Q: What does HSE06 give for tetragonal Al5NiRu5Nb (I-4m2)?
A: The near-Fermi-level density of states (DOS, window half-width ≈ 0.4 eV) is 0.281 states/eV per atom, the modulus of rigidity (Hill average) is 126.4 GPa, the Hill Young's modulus EH is 319.2 GPa, the elastic tensor component C11 is 395.9 GPa, the elastic tensor component C12 is 137.2 GPa and the elastic tensor component C13 is 138.4 GPa.